DFT results

compound; symmetry; system; functional; result; measured
SnHfSr2O6; P4/mmm, #123; -; PBEsol; E_form -2.8 eV per atom; -
Zn2NCl; P3m1, #156; -1% biaxial strain in the (0001) plane; LDA; "total energy per atom referenced to zero strain 2.267 meV atom⁻¹; average in-plane normal stress (+ tensile, − compressive) -2.355 GPa"; -
CdSiAs2; I-42d; on the lattice of ZnSiAs2; mBJ; computed lowest direct bandgap 1.894 eV; unstrained CdSiAs2 (chalcopyrite, I-42d): band gap = 1.6 eV (298 K)
Nb2CaSrO6; P4/mmm, #123; -; PBEsol; V/N 13 A^3/atom; -